crystal & symmetry & system & functional & result \\
\hline
B$_2$NP(11$\bar{2}$0) slab & R3m & 7.2 Å thick layer & vdW-DF & electron affinity 4.78 eV \\
ordered Cd$_{0.5}$Hg$_{0.5}$Te(11$\bar{2}$0) slab & P3m1 & 11.5 Å thick layer & rSCAN & electron affinity 4.22 eV \\
ZrO$_2$ (zirconia) & Pca2$_1$ & neutral Zr monovacancy, O-rich limit, 24-atom supercell & GGA-PBEsol & formation energy 5.60 eV \\
hexagonal gadolinium oxide(0001) slab & - & 17.9 Å thick layer & GGA-PBE & mean distance to the nearest neighbour 2.327 Å; distance between the film's outermost nuclei 16.21 Å; shortest distance between two atoms 2.252 Å \\